{"compound": "amorphous InGaZnO4 (a-InGaZnO4)", "system": "O atom (bonded to 1 In, 1 Ga and 2 Zn; 1.84 Å from the defect) at interstitial H (charge +1; as a hydroxyl; nearest metals Zn at 2.2 Å, Ga at 2.3 Å, In at 2.4 Å, In at 2.6 Å and Zn at 2.7 Å)", "method": "DFT (r2SCAN)", "remark": "such values missed their lab check; a learned potential made the glass", "¹⁷O NMR quadrupolar coupling parameter C_Q [MHz]": -2.38, "quadrupolar asymmetry parameter η_Q": 0.28}